DFT results

When LiBaInSb2 (lithium barium indium antimonide) in #119 is calculated with HSEsol, the ΔHf is -0.80 eV/atom.
We ran r2SCAN+rVV10 on K2CdGe5S12 in #1 and found that its ΔHf is -0.67 eV/atom.
When ScCu2Ge2 (scandium copper germanide) in #139 is calculated with r2SCAN meta-GGA, the ΔHf is -0.41 eV/atom.
When Fe6ZnInN2 in R-3m is calculated with r2SCAN meta-GGA, the ΔHf is -0.01 eV/atom.
We ran r2SCAN+rVV10 on K2HgSe2 (potassium mercury selenide) in #139 and found that its ΔHf is -0.97 eV/atom.
We ran r2SCAN meta-GGA on NaNbO2 (sodium niobium oxide) in #187 and found that its ΔHf is -2.40 eV/atom.
We ran r2SCAN meta-GGA on KBaBiHfO6 in F-43m and found that its ΔHf is -2.47 eV/atom.
When KCrOCl4 in #79 is calculated with r2SCAN+U, the ΔHf is -1.40 eV/atom.
We ran r2SCAN+rVV10 on Na2Bi2Al3F17 (sodium bismuth aluminum fluoride) in #2 (non-spin-polarized) and found that its ΔHf is -3.32 eV/atom.
We ran r2SCAN+rVV10 on Cs4SnTe2Se in #8 and found that its ΔHf is -1.10 eV/atom.
When Tl2Cd3Te4 (thallium cadmium telluride) in #134 is calculated with r2SCAN+rVV10, the ΔHf is -0.38 eV/atom.
When KAlS2 (potassium aluminum sulfide) in #33 is calculated with HSEsol, the ΔHf is -1.39 eV/atom.
We ran r2SCAN+rVV10 on NaLaZr2O6 in R3 and found that its ΔHf is -3.50 eV/atom.
We ran r2SCAN+U on MgMo2O7 (magnesium molybdenum oxide) in #166 and found that its ΔHf is -2.18 eV/atom.
When LiNi2ZnB2 (lithium nickel zinc boride) in #180 is calculated with r2SCAN meta-GGA, the ΔHf is -0.26 eV/atom.
When Cs2BaBr4 (cesium barium bromide) in #122 is calculated with r2SCAN+rVV10, the ΔHf is -2.25 eV/atom.
When Be6Fe2O9 (beryllium iron oxide) in #8 is calculated with r2SCAN+U, the ΔHf is -2.49 eV/atom.
We ran r2SCAN+U+rVV10 on VCl3 in Fddd and found that its ΔHf is -1.49 eV/atom. In experiments on VCl3 (R-3), the formation enthalpy is -573 kJ/mol (298 K).
When CuAlP2Se6 in #159 is calculated with r2SCAN+rVV10, the ΔHf is -0.36 eV/atom.
We ran r2SCAN+rVV10 on TlYCdTe3 in R3m and found that its ΔHf is -0.98 eV/atom.
We ran r2SCAN meta-GGA on Y2Co2ZnSi3 (yttrium cobalt zinc silicide) in #38 and found that its ΔHf is -0.72 eV/atom.
When MnCrSe2Br in #62 is calculated with r2SCAN meta-GGA, the ΔHf is -0.96 eV/atom.
When BaZn4SiAs2 in #123 is calculated with r2SCAN meta-GGA, the ΔHf is -0.46 eV/atom.
We ran r2SCAN+U on Mn4CrO8 (manganese chromium oxide) in #8 and found that its ΔHf is -2.03 eV/atom.